Computed values

compound, symmetry, case, theory, remark, result
wurtzite AlN, P63mc, "B on Al's site next to Si on Al's site, charge 0, C1 symmetry, local vibrational mode: the 2nd highest of 3, mostly of atoms other than the defect's B and Si, in a phonon gap", r2SCAN, -, fractional contribution to the mode's kinetic energy from the largest contributor of 3 nitrogen atoms 1.60 Å from the defect's boron 0.27; KE(N)/KE(mode) for N at 1.60 Å from defect B (2nd highest ratio of 3 such atoms) 0.18; kinetic energy distribution (KED) fraction for one aluminum atom in the vicinity of the defect 0.07; fraction of the mode's kinetic energy on an N atom 1.60 Å from the defect's B (3rd largest fraction among 3 such atoms) 0.06; fraction of the mode's kinetic energy localized on the defect's B atom 0.05
SiO2 on 4H-SiC(1-100), -, "interstitial C (charge 0; 5.7 Å into the amorphous SiO2 from the interface; nearest its centre are C at 0.0 Å, O at 1.2 Å and Si at 1.9 Å) in a stack", PBEsol on HSE06 geometries, atoms' shifts narrowly missed their lab check; one small model of the interface, defect-induced initial-state O 1s core-level shift for one atom 3.5 Å from the defect center -0.08 eV; defect-induced initial-state O 1s core-level shift for one atom 3.6 Å from the defect center -0.10 eV; defect-induced initial-state Si 2p core-level shift for one atom 3.7 Å from the defect center -0.06 eV; defect-induced initial-state Si 2p core-level shift for one atom 3.9 Å from the defect center -0.09 eV
"aqueous NH2O⁻ cleavage of edge-site Si(OH)-H (Si-H bond) on a 10-atom Si cage with H capping as on a (100) face, a cluster model of silicon", -, "explicit solvation by 3 further H2O, 1 mol dm⁻³ etchant, by an associative mechanism", LC-ωPBE-D3(BJ)/SMD//B3LYP-D4, this method missed its lab check, "Gibbs free energy of the reactant complex relative to the separated reactants at 25 °C -16.0 kJ/mol; Gibbs energy of activation for TS1 measured from the separated reactants (Si-O formation and H transfer, 25 °C) 21.8 kJ/mol; G(adduct intermediate) − G(separated reactants) at 25 °C -4.9 kJ/mol; ΔG(TS2) vs. separated reactants (Si-H breaks, 2 H transfers, 25 °C) 36.4 kJ/mol; ΔG of the product complex vs. separated reactants (25 °C) -87.8 kJ/mol"
h-BN, P63/mmc, "B on N's site next to N on B's site, at the measured lattice, charge +1, spin 1/2, about Cs symmetry, nucleus: B with 3 N at 1.44 to 1.54 Å, 1.54 Å from the atom with the most spin", HSE06, -, C_Q(¹¹B) 3.21 MHz; η_EFG 0.69; ∫(ρ↑ − ρ↓) dV over the atom's Voronoi cell 0.001 electrons; s-orbital spin population in the atom's PAW sphere -0.003 electrons; site-projected net spin of p character (PAW sphere) -0.009 electrons
gas-phase DEA pathway of HfCl3(OAc) with HfCl3⁻ as the ionic fragment and OAc as the neutral fragment, -, -, CCSD(T)//ωB97X-D3(BJ), not checked against measurements, thermochemical reaction threshold ΔE(0 K) 4.34 eV
clean monoclinic ZrO2(-111), -, "ordered monolayer of the carboxylic acid C12H25NO2 (R-COOH → RCOO* + H*, R = 11-aminoundecyl, H* on a surface anion), molecular coverage 4.51 nm⁻², 2 per periodic cell", r2SCAN+rVV10 on rev-vdW-DF2 geometries, this kind of calculation missed its lab check; such changes were mostly too negative, "work function shift relative to the uncoated surface, from the vacuum potential step in the absence of band bending -1.93 eV"
gas-phase reaction PtO → Pt + O, -, -, CCSD(T)//PBE0-D3(BJ), not checked against measurements; a large T1 diagnostic; the program warned about an electronic state; spin-orbit coupling is treated only roughly; a ground state's spin is unsure, enthalpy change for the reaction at 298 K 364.4 kJ/mol
reaction HI* → H* + I* on Ru(0001) precovered with 1.9 (MeCp) per nm², -, periodic surface cell of 1.59 square nanometres, RPBE//rev-vdW-DF2, -, transition-state energy relative to the adsorbed reactant 0.23 eV; reverse activation energy relative to the separately adsorbed products 2.47 eV
diamond (111) slab with every top-layer C capped by a single H, -, "band of the antisymmetric C-H stretch of CH3 bonded to N (the higher in wavenumber of 2 such; 3 modes per cell) at the reacting site after the step C-H* + Hf(NMe2)4 → C-Hf(NMe2)3* + HNMe2, slab model with a cell area of 0.9 nm²", r2SCAN+rVV10, the product may have lower forms, intensity-weighted centroid of the harmonic frequencies 3057 cm⁻¹; anharmonic wavenumber estimated from a Morse potential 2928 cm⁻¹; harmonic wavenumber ν̃ of the deuterated analogue (D instead of H) 2261 cm⁻¹
the gas-phase dissociative ionization e⁻ + HfBr(NMe2)3 → HfBr(NMe2)2 + NMe2⁺ (rearranged) + 2 e⁻, -, -, ωB97M-V//ωB97X-D3(BJ), not checked against measurements, thermochemical reaction threshold ΔE(0 K) 10.01 eV
corundum (Al2O3), -, "yttrium–hafnium defect pair (YAl–HfAl), in the q = -1 charge state", r2SCAN, -, net atomic charge from Bader analysis for one Al atom 2.6 Å from the center of the defect 2.51 e; net atomic charge from Bader analysis for one O atom 2.8 Å from the center of the defect -1.63 e; net atomic charge from Bader analysis for one O atom 2.9 Å from the center of the defect -1.60 e; net atomic charge from Bader analysis for one O atom 3.0 Å from the center of the defect -1.62 e; net atomic charge from Bader analysis for one O atom 3.2 Å from the center of the defect -1.61 e; net atomic charge from Bader analysis for one O atom 3.4 Å from the center of the defect -1.64 e
amorphous In-Ga-O with In:Ga = 1:5, -, "O atom (bonded to 1 In and 2 Ga; 2.64 Å from the defect) at interstitial H (charge -1; as H on metal; nearest metals In at 1.7 Å, Ga at 2.3 Å, Ga at 2.7 Å, Ga at 2.9 Å and Ga at 3.0 Å)", r2SCAN, "not checked against measurements; a learned potential made the glass; usually not the lowest form at this charge; includes a lasting rearrangement of the glass; without the cell's charged background, about 0.2 eV higher per unit of positive charge; with the core hole its sign may differ", "O 1s XPS binding energy shift (initial-state approximation) referenced to the mean of all O sites in the defect-free film -0.02 eV; O 1s binding energy shift in the initial-state approximation, relative to the same atom without the defect 0.02 eV"